clean W(110) surface, reaction Si(OH)(OtBu)3 → Si(OH)(OtBu)2* + OtBu* (Si(OH)(OtBu)3 = tris(tert-butoxy)(hydroxy)silane) at a full inhibitor layer of butanethiol (bound by BuSH → C4H9S* + ½ H2; 6.1 per nm²), less one molecule per cell,, 1.48 nm² periodic slab, gas held at 10 Pa by transition-state theory on r2SCAN+rVV10 (remark: not checked against measurements; a surface atom is drawn up, over an unknown barrier; from a constrained structure, not a true saddle; the reference layer relaxed to a lower form; with estimated vibrations) => activation energy for reaction out of the adsorbed state from the Arrhenius equation at 250 °C 7.15 eV, log₁₀ of the Arrhenius prefactor for the surface reaction starting from the adsorbed state, in s⁻¹, at 250 °C 11.5, log10 of the first-order rate constant for reaction of the adsorbed species, in s⁻¹, at 250 °C -57.4, base-10 logarithm of the reactive sticking coefficient, 250 °C -71.0
clean Ru(0001) surface, inhibitor layer of (tert-butyl)(dimethylamino)dimethylsilane (bound by SiMe2(tBu)(NMe2) → SiC8H20N* + ½ H2), supercell area of 1.57 nm² by optB88-vdW//r2SCAN+rVV10 (remark: r2SCAN+rVV10 missed its lab check on layers' densities and losses) => saturation coverage θ_sat (filled until no sites remain or further molecules gain over 1.1 eV less than the first) 1.9 molecules per nm²